formula; case; functional; remark; O-Al distance of the newly formed bond in the product [Å]
α-AlF3(01-12) carrying one AlF3 adspecies; ligand transfer F* + HCOOH → HCOO* + HF, which hands HCOO to the added Al atom (originally bonded to 5 F), periodic surface cell, 1.92 nm² in area; r2SCAN+rVV10; the product has a lower form; 1.73